{"formula": "(010)-oriented HgCu2GeSSe3 surface", "sg": "Cm", "case": "8.0 Å thick film", "xc": "HSE06 hybrid DFT", "calculated bandgap energy [eV]": 1.93}